The initial uptake of HfI4 after the inhibitor 3-hexyne (100 Pa; a layer with a one-molecule gap in each cell wherever it stays) on clean W(110) surface versus an a-SiO₂ surface with 4.1 OH groups per nm² (P_prec = 10 Pa) was studied in transition-state theory on optB88-vdW//r2SCAN+rVV10 (no better than guessing on published processes) (remark: r2SCAN+rVV10 missed its lab check on sticking probabilities; first steps on ideal surfaces, not a film's selectivity; one patch of a glass that a learned potential made; the limits are for a further step that takes 1 s or no time; the reference surface relaxed to a lower form; the slab has a lower form; this approach missed its lab check on selectivity; uptake on W(110) may be too high), where its lower bound on the base-10 logarithm of the uptake rate on W(110) relative to SiO₂ at 350 °C equals -3.2 and its upper bound of log_10(r_W(110)/r_SiO₂), r = uptake rate, at 350 °C equals 0.0.